[rev-vdW-DF2] Zr(cyclo[CCHCHCHCH])(CH3)2Cp adsorbed on Al-terminated D023-ZrAl3(110) (remark: this method missed its lab check): formation energy referenced to solid Zr and gas-phase CH₄ and H₂ = 10.04 eV
[HSE] V_Si near the interface of HfO₂/SiO₂ on Si₀.₇₅Ge₀.₂₅(001) strained to Si, 1.6 Å into the Si0.75Ge0.25 from interface 4, the lower (001) face of Si0.75Ge0.25 against SiO2, at a site bonded to 4 Si, Fermi level at the VBM of Si0.75Ge0.25, against Si (remark: one site in one model; includes a wider rearrangement of the stack; not converged with the cell's size; not checked against measurements): formation energy (q = 0) = 2.49 eV
[HSE] interstitial O near the interface of SiO₂ on the polar faces of Al₀.₂₅Ga₀.₇₅N, 0.4 Å into the amorphous SiO2 from interface 2, the N face, (000-1), of Al0.25Ga0.75N against SiO2, bonded to 1 N + 1 Si at charge +1, bonded to 1 Al + 1 Ga + 1 Si at charge -2, Fermi level at the VBM of Al0.25Ga0.75N, against O2 molecules (remark: one site in one model; includes a wider rearrangement of the stack; not checked against measurements): formation energy (q = +1) = -0.83 eV
[RPBE//rev-vdW-DF2] CHCHC/Ni₂Al₃(101̄1) (Al-terminated) (remark: the same calculation in rev-vdW-DF2 missed its lab check): ΔEf [CH₄(g)/H₂(g) reference] = 3.87 eV
[RPBE//rev-vdW-DF2] atomic H adsorbed on Si-terminated PtSi(011) (axes b < a < c) precovered with 6.3 Cl per nm², 1.58 nm² cell (remark: the same calculation in rev-vdW-DF2 missed its lab check on clean surfaces; the surface itself rearranges): E_f [reference species: H₂(g)] = 0.11 eV, ΔE_ads relative to the clean surface (positive = weaker adsorption) = 0.71 eV
[r²SCAN] low-density amorphous InGaZnO₄ (mass density 5.24 g/cm³) containing an F_i defect, site where it relaxes to a fluoride ion in charge state -1, F coordinated to two Zn atoms at 1.96 and 2.01 Å, EF at the CBM, relative to ½F₂ (remark: a learned potential made the glass; not checked against measurements; one site in one model): defect formation energy, q = -1 = -3.52 eV
[HISS] an O vacancy near the interface of GeO2 on Ge(110), 4.4 Å into the amorphous GeO2 from interface 1, at a site bonded to 2 Ge, Fermi level at the VBM of Ge, against O2 molecules (remark: one site in one model; not checked against measurements): formation energy (q = +2) = 4.07 eV, formation energy (q = +1) = 4.28 eV, formation energy (q = 0) = 3.30 eV
[r²SCAN] interstitial O near the interface of SiO2 on 4H-SiC(11-20), 0.4 Å into the amorphous SiO2 from interface 2, bonded to 1 C + 2 Si at charge 0, bonded to 2 Si at charge -2, Fermi level at the VBM of 4H-SiC, against O2 molecules (remark: one site in one model; not checked against measurements): formation energy (q = 0) = 0.52 eV
[RPBE//rev-vdW-DF2] SiH3 adsorbed on Si-terminated IrSi(011) (axes b < a < c) precovered with 4.4 PF3 per nm², 1.57 nm² cell (remark: the same calculation in rev-vdW-DF2 missed its lab check on clean surfaces; an adsorbed state may be short-lived): ΔEf [SiH₄(g)/H₂(g) reference] = 0.36 eV, ΔE_ads relative to the clean surface (positive = weaker adsorption) = 1.26 eV
[r2SCAN+rVV10//rev-vdW-DF2] Al(CH₃)/RhAl(110) adsorption system (Al/Rh-terminated, 9.9 Al/nm² preadsorbed), slab cell with a surface area of 1.01 nm² (remark: the same calculation in rev-vdW-DF2 missed its lab check on clean surfaces): formation energy referenced to solid Al and gas-phase CH₄ and H₂ = -0.50 eV, ΔE_ads relative to the clean surface (positive = weaker adsorption) = 0.51 eV
[HSE] O vacancy near the interface of HfO2/SiO2 on Si(001) (model 2), 3.1 Å into the amorphous HfO2 from interface 3, the second interface of SiO2 with HfO2, at a site bonded to 3 Hf, Fermi level at the VBM of Si, against O2 molecules (remark: one site in one model; a nearby site is lower; a lower state of another sort isn't counted; includes a wider rearrangement of the stack; not converged with the cell's size; a lower structure may be missing; not checked against measurements): formation energy (q = +2) = 4.15 eV
[HSE] aluminum vacancy near the Al₂O₃/Al₀.₂₅Ga₀.₇₅N(0001) interface, 6.0 Å into the Al0.25Ga0.75N from interface 1, the Ga face, (0001), of Al0.25Ga0.75N against Al2O3, at a site bonded to 4 N, Fermi level at the VBM of Al0.25Ga0.75N, against fcc Al (remark: one site in one model; a broken-symmetry spin state; a hybrid's energy for a metal is a doubtful reference; not checked against measurements): formation energy (q = +1) = 8.85 eV
[HSE] V_Ga near the Al₂SiO₅/(0001)-oriented GaN interface, Ga-polar (0001) GaN/Al₂SiO₅ interface 1, 6.1 Å deep in GaN, 4 N neighbours, EF = E_VBM(GaN), referenced to α-Ga (remark: one site in one model; a hybrid's energy for a metal is a doubtful reference; not checked against measurements): formation energy (q = 0) = 7.86 eV, formation energy (q = -1) = 9.28 eV, formation energy (q = -2) = 11.12 eV, formation energy (q = -3) = 13.39 eV
[rev-vdW-DF2] CH₃NC(CH₂)NCH₂ adsorbed on Al/Cu-terminated θ-CuAl₂(101) (remark: this method missed its lab check): energy of formation from CH₄(g), NH₃(g) and H₂(g) = 3.99 eV
[HISS] interstitial-type O defect near the boundary of non-crystalline SiO₂ on non-crystalline InGaZnO₄, 5.7 Å into the amorphous InGaZnO4 from interface 1, bonded to 1 In + 1 O + 1 Zn at charge +2, bonded to 2 Ga + 1 In + 1 Zn at charge -2, Fermi level at the VBM of amorphous InGaZnO4, against O2 molecules (remark: one site in one model; the defect moves or rebonds away from this site; not checked against measurements): formation energy (q = 0) = 1.27 eV, formation energy (q = -1) = 4.34 eV
[r2SCAN+rVV10//rev-vdW-DF2] Ni(dmap) adsorbed on Ni/Si-terminated NiSi(111) precovered with 10.4 O per nm², 1.54 nm² cell, dmap: 1-dimethylamino-2-propoxide (remark: the same calculation in rev-vdW-DF2 missed its lab check on clean surfaces; the surface itself rearranges; the layer rearranges into a lower form than its reference; the layer has a lower arrangement that the search missed; may include a further rebuilding of the surface): ΔEf (vs. Ni(s), CH₄(g), H₂O(g), NH₃(g), H₂(g)) = 2.07 eV
[r2SCAN+rVV10] H interstitial near the amorphous SiO₂/monolayer MoS₂ interface, 0.4 Å into the monolayer MoS2 from interface 1, bonded to 1 O at charge +1, bonded to 1 H at charge -1, Fermi level at the VBM of monolayer MoS2, against H2 molecules (remark: one site in one model; includes a wider rearrangement of the stack; its depth differs with its charge; not checked against measurements): formation energy (q = +1) = 0.02 eV
[r2SCAN+rVV10//rev-vdW-DF2] atomic H adsorbed on Ru(10-15) precovered with 1.2 dmbd per nm², 1.69 nm² cell, dmbd: 2,3-dimethylbutadiene (remark: the same calculation in rev-vdW-DF2 missed its lab check on clean surfaces): E_f [reference species: H₂(g)] = -0.78 eV
[r2SCAN+rVV10//rev-vdW-DF2] Ru(dmbd)(CO) adsorbed on Al/Ru-terminated RuAl(110), dmbd: 2,3-dimethylbutadiene (remark: the same calculation in rev-vdW-DF2 missed its lab check; the slab's lower magnetic state isn't used): formation energy relative to Ru(s), CH₄(g), H₂O(g) and H₂(g) = 6.06 eV
[optB88-vdW//rev-vdW-DF2] SiH₂I(ads) on (Co,Si)-terminated CoSi(100) with CO(ads) already present at 3.4 nm⁻², slab cell with a surface area of 1.17 nm² (remark: the same calculation in rev-vdW-DF2 missed its lab check on clean surfaces): energy of formation from SiH₄(g), HI(g) and H₂(g) = -2.65 eV, ΔE_ads relative to the clean surface (positive = weaker adsorption) = -0.11 eV
[r²SCAN] V_Ga near the SiO₂/(11̄00)-oriented GaN interface, 0.6 Å into the GaN from interface 2, at a site bonded to 3 N + 1 O, Fermi level at the VBM of GaN, against α-Ga (remark: one site in one model; not converged with the cell's size; not checked against measurements): formation energy (q = -3) = 12.73 eV
[r2SCAN+rVV10//rev-vdW-DF2] adsorbed cyclo-CCH₂CH₂CCHCH₂CHCH on the (100) surface of iridium (remark: the same calculation in rev-vdW-DF2 missed its lab check): ΔEf [CH₄(g)/H₂(g) reference] = 6.63 eV
[optB88-vdW//rev-vdW-DF2] adsorbed CH₂OH on Mo(321) with preadsorbed I at 6.3 atoms/nm², slab cell with a surface area of 1.11 nm² (remark: the same calculation in rev-vdW-DF2 missed its lab check on clean surfaces): energy of formation from CH₄(g), H₂O(g) and H₂(g) = 1.02 eV, ΔE_ads relative to the clean surface (positive = weaker adsorption) = 0.74 eV
[RPBE//rev-vdW-DF2] cyclo[CCHCHCHCH] adsorbed on Mo/N-terminated β-Mo2N(001) (remark: the same calculation in rev-vdW-DF2 missed its lab check): ΔEf [CH₄(g)/H₂(g) reference] = 6.01 eV